{"compound": "ordered Sn0.2Ge0.8S0.4Te0.6", "space_group": "R3m, #160", "system": "(11-20) slab, 8.1 Å thick film", "method": "SOGGA", "remark": "doubtful: it includes the strain energy of another functional's geometry", "surface energy γ [J/m^2]": 0.37}
{"compound": "CrIr4", "space_group": "I4/m", "system": "(001) surface, 9.4 Å film", "method": "PBEsol", "surface energy γ [J/m^2]": 3.40}
{"compound": "Nb1 Ni4", "space_group": "Imma, #74", "system": "(0 0 1) slab, 6.1 Å thick film", "method": "HSE06", "remark": "doubtful: it includes the strain energy of another functional's geometry", "surface energy γ [J/m^2]": 2.34}
{"compound": "Cu1 La1 Ni1 Y1", "space_group": "F-43m, #216", "system": "(1 1 0) slab, 7.3 Å thick film", "method": "HSE06", "remark": "doubtful: it includes the strain energy of another functional's geometry", "surface energy γ [J/m^2]": 0.92}
{"compound": "FePdNi", "space_group": "I4mm", "system": "(100) surface, 3.9 Å film", "method": "r2SCAN", "remark": "doubtful: it includes the strain energy of another functional's geometry", "surface energy γ [J/m^2]": 2.06}
{"compound": "CsScCdBr6", "space_group": "P312", "system": "(11-20) surface, 14.0 Å film", "method": "PBEsol", "surface energy γ [J/m^2]": 0.13}
{"compound": "Li1 Rb1 Se1", "space_group": "P4/nmm, #129", "system": "(1 0 0) slab, 6.8 Å thick film", "method": "SCAN", "remark": "doubtful: it includes the strain energy of another functional's geometry", "surface energy γ [J/m^2]": 0.41}
{"compound": "Br6 Ir1 K2", "space_group": "C2/m, #12", "system": "(0 0 1) slab, 5.9 Å thick film", "method": "r2SCAN", "surface energy γ [J/m^2]": 0.09}
{"compound": "ScPtAgIn", "space_group": "F-43m", "system": "(110) surface, 7.0 Å film", "method": "PBEsol", "surface energy γ [J/m^2]": 1.20}
{"compound": "Co1 Ru1 Sc2", "space_group": "P4/mmm, #123", "system": "(1 1 0) slab, 4.4 Å thick film", "method": "HISS", "remark": "doubtful: it includes the strain energy of another functional's geometry", "surface energy γ [J/m^2]": 1.60}
{"compound": "Cd1 Hg1 O1 Se1", "space_group": "Pca21, #29", "system": "(1 0 0) slab, 6.7 Å thick film", "method": "PBEsol", "surface energy γ [J/m^2]": 0.32}
{"compound": "Ba2 Li3 N4 Nb1", "space_group": "C2/c, #15", "system": "(0 0 1) slab, 9.6 Å thick film", "method": "PET-MAD-S 1.6 (machine-learned potential)", "surface energy γ [J/m^2]": 0.96}